Computed values

Within HSE, hexagonal Zr4C3Si (No. 194) (remark: doubtful) is found to have a near-Fermi-level density of states (DOS, window half-width ≈ 0.4 eV) of 0.173 states/eV per atom.

Within HSE06+D3(BJ), a two-dimensional crystal of monoclinic ordered W0.4Mo0.6SSe (No. 8) (1 layer thick) (remark: doubtful) is found to have an EA of 3.94 eV.

A neutral Pt vacancy in La3Pt2NiIn3 (P31m) (27-atom cell) was studied in r²SCAN, where its average outward displacement of the defect's nearest neighbors equals 0.030 Å and its maximum host-atom displacement equals 0.043 Å.

Mg substituting for P in a sheet of AgP2VS6 (1 in 4) was studied in HSE (remark: not the ground state; doubtful), where its EA equals 5.63 eV.